{"formula": "rhombohedral zinc chromium tin oxide ZnCr2SnO6", "sg": "R3", "xc": "DFT (LDA)", "max. atomic spin moment m_s [μB]": 2.820}
{"formula": "monoclinic Ag-Cu-Al compound Ag2CuAl", "sg": "P2/m", "case": "neutral vacancy on the Al sublattice, 32-atom cell, chemical potentials of the pure elements", "xc": "PET-OMat-S (machine-learned potential)", "formation energy [eV]": 1.06}
{"formula": "monoclinic BiAuPtBaSb", "sg": "P2_1/m", "case": "(010)-oriented surface, d_slab = 7.2 Å", "xc": "hybrid DFT (HSE06)", "remark": "doubtful: it includes the strain energy of another functional's geometry", "surface energy [J/m2]": 0.63}
{"formula": "hexagonal GaYO3", "sg": "P6_3cm", "case": "Hf on the Y site (site 1 of 2), 1 out of 6", "xc": "mBEEF", "remark": "doubtful: it includes the strain energy of another functional's geometry", "ΔE_sub [eV]": 1.65}
{"formula": "rhombohedral indium telluride In3Te4", "sg": "R-3m", "case": "As on the In site (site 1 of 2), 1 out of 12", "xc": "optB88-vdW", "DOS within ~0.4 eV of E_F [states/eV per atom]": 0.293}
{"formula": "tetragonal zirconium nitride Zr4N3", "sg": "I4/mmm", "case": "(100)-oriented surface, d_slab = 4.5 Å", "xc": "DFT-PBEsol", "DOS within ~0.2 eV of E_F [states/eV per atom]": 0.439}
{"formula": "Mg2YCu2Ge2", "sg": "R-3m", "case": "(11-20) surface, 4.2 Å film", "xc": "DFT (LDA)", "vacuum work function [eV]": 4.09}
{"formula": "tetragonal lithium magnesium titanium oxide Li2MgTiO4", "sg": "I-4m2", "case": "(100)-oriented surface, d_slab = 10.1 Å", "xc": "DFT-PBEsol", "conduction band minimum below the vacuum level [eV]": 3.73}
{"formula": "monoclinic ZrPS", "sg": "C2/m", "xc": "LAK", "DOS within ~0.4 eV of E_F [states/eV per atom]": 0.146}
{"formula": "tetragonal Mg-Y compound Mg3Y2", "sg": "P4/mmm", "case": "(110)-oriented surface, d_slab = 7.9 Å", "xc": "DFT-PBEsol", "vacuum work function [eV]": 3.65}
{"formula": "monoclinic Pb3SeSTe", "sg": "C2/c", "xc": "DFT-PBEsol", "average volume per atom [Å^3/atom]": 29.1}
{"formula": "orthorhombic Cu-In-Bi compound Cu4In3Bi", "sg": "Pmm2", "xc": "r2SCAN+SOC", "remark": "doubtful: it includes the strain energy of another functional's geometry", "formation energy [eV/atom]": 0.05}
{"formula": "orthorhombic Au-Cu compound Au3Cu13", "sg": "Amm2", "case": "neutral vacancy on the Au sublattice (next to 1 Au and 11 Cu), gold-rich, 32 atoms/cell", "xc": "DFT (r2SCAN)", "formation energy [eV]": 1.42}
{"formula": "trigonal Mo4SSe5Te2", "sg": "P3m1", "case": "neutral vacancy on the Mo sublattice (site 3 of 4), 36-atom simulation cell", "xc": "SCAN+rVV10", "remark": "doubtful: the moment doesn't fit the electron count, so bands are partly filled on this k-mesh", "total magnetic moment per cell [μB]": 1.108, "max. atomic spin moment m_s [μB]": 0.143}
{"formula": "monoclinic rubidium calcium bromide Rb2CaBr4", "sg": "C2/m", "xc": "HLE17", "remark": "doubtful", "electron effective mass [m0]": 1.53}
{"formula": "monoclinic Mg-La-Y compound MgLa2Y", "sg": "C2/m", "xc": "r2SCAN+SOC", "DOS within ~0.4 eV of E_F [states/eV per atom]": 1.181}
{"formula": "tetragonal silver aluminate", "sg": "I-42d", "case": "(110)-oriented surface, d_slab = 8.7 Å", "xc": "DFT (r2SCAN)", "surface energy [J/m2]": 1.54}
{"formula": "orthorhombic Cu2SiO3", "sg": "Cmc2_1", "case": "Ga on the Si site, 1 out of 6", "xc": "DFT (LDA)", "remark": "doubtful", "total magnetic moment per cell [μB]": 0.350, "max. atomic spin moment m_s [μB]": 0.034}
{"formula": "Nb2V2C3", "sg": "C2/m", "case": "(001) surface, 10.0 Å film", "xc": "DFT (r2SCAN)", "vacuum work function [eV]": 3.80}
{"formula": "CuPt-ordered InGaSb2", "sg": "R3m", "case": "neutral Li interstitial, 28-atom cell, from the pure elements", "xc": "rev-vdW-DF2", "remark": "doubtful: it includes the strain energy of another functional's geometry", "formation energy [eV]": -0.06}
{"formula": "trigonal zirconium vanadium nitride ZrVN2", "sg": "P3m1", "xc": "r2SCAN+D3(BJ)", "DOS within ~0.4 eV of E_F [states/eV per atom]": 0.573}
{"formula": "monoclinic Ti-Co-Ni-Zn compound Ti3CoNi3Zn", "sg": "Cm", "xc": "DFT-PBEsol", "density [g/cm^3]": 7.323, "avg. NN distance r_NN [Å]": 2.482, "mean bond length at the Co site for 8-fold coordination [Å]": 2.566, "mean bond length at the Ni site for 8-fold coordination [Å]": 2.533}
{"formula": "trigonal Ir-Rh compound Ir7Rh2", "sg": "P-31m", "case": "(11-20)-oriented surface, d_slab = 7.0 Å", "xc": "DFT (r2SCAN)", "surface energy [J/m2]": 2.96}
{"formula": "hexagonal titanium silicide Ti2Si3", "sg": "P6_3/mmc", "case": "Zr on the Ti site, 1 out of 16", "xc": "DFT (r2SCAN)", "ΔE_sub [eV]": -0.19}
{"formula": "AgMn2AsTe4", "sg": "I-42m", "xc": "PBEsol+DMFT", "remark": "not the ground state", "calculated E_g [eV]": 0.81}
{"formula": "IrRh3", "sg": "I4/mmm", "case": "Au substituting for Rh (site 1 of 2), 1 in 24", "xc": "vdW-DF-cx", "remark": "doubtful: it includes the strain energy of another functional's geometry", "ΔE_sub [eV]": 0.82}
{"formula": "La3IrO7", "sg": "Cmcm", "xc": "optPBE-vdW", "DOS within ~0.4 eV of E_F [states/eV per atom]": 0.385, "spin polarization around the Fermi energy [%]": -41.97, "max. atomic spin moment m_s [μB]": 1.078}
{"formula": "hexagonal calcium carbide CaC12", "sg": "P6/mmm", "xc": "vdW-DF-C09", "average volume per atom [Å^3/atom]": 9.3}
{"formula": "Sr4STe3", "sg": "Cmmm", "xc": "HSEsol", "calculated E_g [eV]": 2.31}
{"formula": "tetragonal cesium platinum hydride Cs3PtH5", "sg": "P4/mbm", "case": "K on the Cs site (14-fold site), 1 out of 12", "xc": "SCAN+rVV10", "ΔE_sub [eV]": 0.37}
{"formula": "tetragonal Ta-Rh-Co compound Ta4RhCo", "sg": "P4/mcc", "case": "Al on the Co site, 1 out of 4", "xc": "hybrid DFT (HSE06)", "DOS within ~0.4 eV of E_F [states/eV per atom]": 0.635}
{"formula": "trigonal Y-Rh-Zn compound YRhZn", "sg": "P31m", "case": "neutral Y on the Zn site, 27-atom simulation cell", "xc": "DFT (r2SCAN)", "DOS within ~0.4 eV of E_F [states/eV per atom]": 0.517}